First-principles data

At the DFT-PBE level, the muriate of potash (110) surface (9.0 Å film) shows an electron affinity of 1.50 eV. Experiment gives KCl (Fm-3m) an electron affinity of 0.413 eV.
According to HSE06@PBE, an atomically thin sheet of β-gallium monoselenide [P6<sub>3</sub>/mmc] (2 layers) has an electron affinity of 3.50 eV. Measurements on GaSe (phase not stated) find an electron affinity of 3.35 eV.
At the DFT-PBEsol level, an atomically thin sheet of WSeTe [Pm] (2 layers) shows an electron affinity of 3.75 eV.
At the r²SCAN+D3(BJ) level, the ordered GaP<sub>0.25</sub>As<sub>0.5</sub>Sb<sub>0.25</sub> (010) surface [Cm] (10.3 Å film) shows an electron affinity of 4.10 eV.
At the DFT-PBE level, the (11-20) surface of GaAlO3 [R3c] (7.3 Å film) shows an electron affinity of 4.89 eV.
According to rev-vdW-DF2, a sheet of r-BN [R3m] (3 layers) (remark: doubtful) has an electron affinity of 1.85 eV. When BN (cubic, F-43m) is measured, the electron affinity is -0.3 eV.
According to DFT (LDA), the (010) surface of AlNbO4 [Pnc2] (6.9 Å film) has an electron affinity of 5.01 eV.
According to DFT-r2SCAN, the antifluorite dipotassium monoxide (110) surface (11.2 Å film) has an electron affinity of 1.10 eV.
At the r²SCAN+rVV10 level, an atomically thin sheet of 1T-platinum(IV) selenide (1 layer) shows an electron affinity of 4.42 eV.
According to DFT-PBE, the InGa<sub>2</sub>Sb<sub>3</sub> (010) surface [Cm] (6.7 Å film) has an electron affinity of 4.48 eV.
According to DFT-PBE, the Sc<sub>2</sub>InN<sub>3</sub> (010) surface [Immm] (9.1 Å film) has an electron affinity of 2.66 eV.
At the DFT (LDA) level, an atomically thin sheet of 4H-stannic sulfide (4 layers) (remark: doubtful) shows an electron affinity of 5.61 eV. As measured, SnS2 (P-3m1) has an electron affinity of 4.24 eV.
According to DFT (LDA), the (11-20) surface of InGaAlP3 [P3m1] (5.9 Å film) has an electron affinity of 5.17 eV.
At the DFT-PBE level, the ordered Mg<sub>0.2</sub>Zn<sub>0.8</sub>S (11-20) surface [R3m] (5.8 Å film) shows an electron affinity of 3.45 eV.
According to DFT-PBE, the BiSbSe<sub>3</sub> (100) surface [Pnma] (5.8 Å film) has an electron affinity of 4.47 eV.
At the DFT-HSE06 level, an atomically thin sheet of CdMnCl<sub>4</sub> [P2/m] (1 layer) shows an electron affinity of 3.33 eV.
According to HSE06@PBE, the (112̄0) surface plane of Li₃AgPCl [R3m, No. 160] (10.6 Å thick layer) has an electron affinity of 2.65 eV.
At the r²SCAN+rVV10 level, the α-elemental tin (111) surface (11.3 Å film, hydrogen-capped) shows an electron affinity of 4.41 eV.
At the PBE+D3(BJ) level, the ordered Si<sub>0.5</sub>Ge<sub>0.5</sub>O<sub>2</sub> (100) surface [P-42<sub>1</sub>m] (8.7 Å film) shows an electron affinity of 5.53 eV.
At the r²SCAN+rVV10 level, an atomically thin sheet of 2H-WSSe [P6<sub>3</sub>mc] (3 layers) (remark: doubtful) shows an electron affinity of 5.44 eV.
According to DFT (LDA), the germanium(IV) selenide (010) surface [Fdd2] (15.5 Å film) has an electron affinity of 4.62 eV.
According to DFT-HSE06, the LiAgCl<sub>2</sub> (11-20) surface [R3m] (6.0 Å film) has an electron affinity of 3.08 eV.
At the revPBE+D3 level, an atomically thin sheet of beta-gallium monosulfide (1 layer) shows an electron affinity of 3.46 eV.
At the DFT (LDA) level, the MgSnO<sub>2</sub> (010) surface [P2<sub>1</sub>/m] (7.0 Å film) shows an electron affinity of 3.20 eV.
According to HSE06@PBE, the cotunnite-type calcium dihydride (010) surface (7.1 Å film) has an electron affinity of 0.93 eV.
According to DFT-PBE, an atomically thin sheet of Sn<sub>2</sub>PtSSe<sub>5</sub> (remark: doubtful) has an electron affinity of 4.56 eV.
According to r²SCAN+D3(BJ), an atomically thin sheet of tolbachite (copper dichloride) [C2/m] (2 layers) has an electron affinity of 6.39 eV.
According to DFT-PBEsol, the zirconium(IV) oxide (100) surface [Pca2<sub>1</sub>] (10.5 Å film) has an electron affinity of 3.79 eV. When ZrO2 (phase not stated) is measured, the electron affinity is 2.5 eV.
At the DFT-r2SCAN level, the (11-20) surface of Ga2NAs [P3m1] (7.1 Å film) shows an electron affinity of 4.29 eV.
According to DFT-r2SCAN, the 2H-aluminum monophosphide (10-10) surface (6.7 Å film) has an electron affinity of 3.81 eV.
At the DFT-r2SCAN level, the HfMoO<sub>5</sub> (010) surface [Cm] (9.6 Å film) shows an electron affinity of 5.46 eV.
According to vdW-DF-cx, the ordered In<sub>0.75</sub>Ga<sub>0.25</sub>Sb (010) surface [Cm] (6.9 Å film) has an electron affinity of 4.26 eV.